With PBEsol, we obtain for Ga3AlSb2As2 [Pmm2] (remark: doubtful: the gap is so narrow that the bands may be inverted) a hole mass (harmonic mean over directions) of 0.051 m_e. Calculations on Hg5SSe4 [R3m] (-1% uniaxial strain along [0001]) with r2SCAN yield an energy relative to the unstrained cell of 0.537 meV/atom and a uniaxial stress, positive in tension of -0.571 GPa. With r2SCAN, we obtain for double perovskite Cs2AgInF6 [Fm-3m] a formation energy of -2.64 eV per atom. Calculations on anti-CdCl2-type dicesium oxide [R3̄m] (+1.2% biaxial strain in the (0001) plane) with PET-MAD-S 1.6 (machine-learned potential) (remark: doubtful: it relaxed to a cell whose proportions differ from the given one's by over 8%; without LO-TO splitting) yield a highest zone-center phonon frequency of 257 cm⁻¹. With r2SCAN+rVV10, we obtain for Ti₃SSe₅ [P3m1] a density of states within about 0.2 eV of the Fermi level of 0.209 states/eV per atom. Calculations on Au₄N₃Cl₃ [C2] (+2% uniaxial strain along [010]) with PBEsol yield a lattice constant a of 11.83 Å, a lattice constant b of 5.718 Å, a lattice constant c of 6.815 Å, a density of 8.252 g/cm³, a mean distance to the nearest neighbour of 2.122 Å and a shortest distance from Cl to its first shell of neighbours of 2.369 Å. Calculations on Zn₄Te₂SSe [Amm2] (at 2 GPa) with PBE+D4+SOC yield a mean electron effective mass of 0.12 electron masses. Calculations on BiAsSb₆Se₁₂ [Pm] with PBE+D3(BJ) yield a shortest distance from Bi to its first shell of neighbours of 2.892 Å and a longest distance from Bi to its first shell of neighbours of 2.972 Å.